Q: What does r²SCAN+U give for ScTi₃O₆ [#5]?
A: The formation enthalpy is -3.33 eV per atom.

Task: estimate the DFT (r2SCAN) result for Ba₂GaSe₃ [#14].
Answer: cell volume per atom 34.8 Å^3/atom

Q: What does DFT (r2SCAN) give for K₂Nb₃SbO₁₁ [#167]?
A: The cell volume per atom is 12.3 Å^3/atom.

Task: estimate the r²SCAN+U result for ε-FeO(OH) [Pmn21].
Answer: theoretical VBM–CBM gap 2.24 eV